First-principles data

compound, symmetry, method, heat of formation [eV per atom]
Y2Pd3In5, "Cmc2_1, orthorhombic", r²SCAN, -0.72
Sc2CoPt, "P4/mmm, tetragonal", r²SCAN, -0.85
Sb4Se3SI4, "Pm, monoclinic", r2SCAN+rVV10, -0.37
CaYGa, "Pnma, orthorhombic", r²SCAN, -0.49
BaZnOSe, "Cmcm, orthorhombic", r²SCAN, -1.99
Rb2Fe2US4, "C2/m, monoclinic", r²SCAN, -1.24
Cs3K2AuBi2, "R-3m, rhombohedral", r2SCAN+rVV10, -0.57
HfSn(PO4)2, "C2/m, monoclinic", r²SCAN, -2.59
RhPt9In2, "P4/mmm, tetragonal", r²SCAN, -0.28
TlAg2PbF8, "P2/m, monoclinic", r²SCAN, -1.83
Rh6Ir2Pt, "C2/m, monoclinic", r²SCAN, -0.03
ZnTiAs2O6, "Pm, monoclinic", r²SCAN, -1.91
MnCrTe3, R-3, r2SCAN+rVV10, -0.44
Mg4AgSn, "C2/c, monoclinic", r²SCAN, -0.12
Li3Y3ZrSe8, "R-3m, rhombohedral", r²SCAN, -1.88
KBaHg6, "P-6m2, hexagonal", r²SCAN, -0.37
BaPdO3, "R-3m, rhombohedral", r²SCAN, -1.61
C6H10EuN3O11P2, "C2/c, monoclinic", r2SCAN+rVV10, -1.00
NaInGa2Br8, P-3, r2SCAN+rVV10, -1.06
CaCu5Ga2, "Immm, orthorhombic", r²SCAN, -0.13
TlCu7S4, "P4/n, tetragonal", r²SCAN, -0.23
AgPd2F5, C2/m, r²SCAN, -1.30
LaIrIn4Ga, "P4/mmm, tetragonal", r²SCAN, -0.50
NiGa2, "I4/mmm, tetragonal", r²SCAN, -0.34